* amorphous Si3N4 with 4.3 NH2 and 4.3 NH per 100 Å² of surface, full inhibitor layer of dichlorodimethylsilane (bound by SiMe2Cl2 + H* → SiC2H6Cl* + HCl), 1.16 nm² cell, 2.6 molecules per nm²: r2SCAN+rVV10 (remark: one patch of a glass that a learned potential made; the slab has a lower form) average Si-N bond length to the surface 1.71 Å, mean charge of a molecule's largest adsorbed fragment from Bader analysis 0.79 e, change in surface dipole moment per simulation cell from the uninhibited surface (positive when its positive end faces outward) -0.47 e Å
* clean TiN(100), full inhibitor layer of trimethoxy(phenyl)silane (bound by SiPh(OMe)3 → SiC8H11O2* + CH3O*), 1.78 nm² cell, 1.1 molecules per nm²: r2SCAN+rVV10 (remark: the full layer's count is a toss-up) average Si-N bond length to the surface 1.69 Å, average O-Ti bond length to the surface 2.29 Å, mean charge of a molecule's largest adsorbed fragment from Bader analysis 0.68 e, change in surface dipole moment per simulation cell from the uninhibited surface (positive when its positive end faces outward) 0.53 e Å